Q: What does HSE06 hybrid DFT give for Ba₂₄Sn₇SiO₄₀ [I-4m2]?
A: The theoretical band gap is 3.12 eV.

Task: estimate the PBE0 result for SrMgHf₇O₁₆ [P1] (spin polarisation off).
Answer: theoretical band gap 6.33 eV